Computed values

## cubic germanium [Fd$\bar{3}$m], Ag substituting for Ge at the Lomer dislocation, Burgers vector 1/2⟨110⟩, line along ⟨110⟩, glide plane (001), core structure: 5/7 ring, one defect per 16.1 Å of line
DFT (r2SCAN) results
remark: the crystal between the cell's cores is strongly sheared
d$_{NN}$(Ag), bulk, q = +1: 2.48 Å
Lowdin charge of Ag, bulk defect in charge state +1: 0.72 e